Simulation summary

According to r2SCAN+D3(BJ), monoclinic ScOCl [C2/m, No. 12] has a CBM effective mass of 3.72 m₀.
At the DFT-r2SCAN level, tetragonal CdZn4S3Se2 [I-4m2, No. 119] shows a CBM effective mass of 0.16 m₀.
At the SCAN level, NaPbRhH6 [F-43m] shows a CBM effective mass of 0.48 m₀.
At the DFT-PBEsol level, TlVF8 [Amm2] shows a CBM effective mass of 0.50 m₀.